Compound	Space group	Theory	Computed band gap with spin-orbit coupling [eV]
Bi₃Te₄ (bismuth telluride)	C2/m	r2SCAN+rVV10	0.00